Simulation summary

Crystal & System & Functional & Remark & Equilibrium charge state at E$_F$ = E$_{VBM}$ of monolayer WSe$_2$ [e] & Equilibrium charge state (E$_F$ at the 1L-WSe$_2$ CBM) [e] \\
\hline
an O vacancy near the interface of amorphous HfO2 on monolayer WSe2 & 2.0 Å into the amorphous HfO2 from interface 2, at a site bonded to 3 Hf & HSE06+D3(BJ) & one site in one model; shallow levels aren't counted; the defect moves or rebonds away from this site; a lower structure may be missing & 2 & 0.00 \\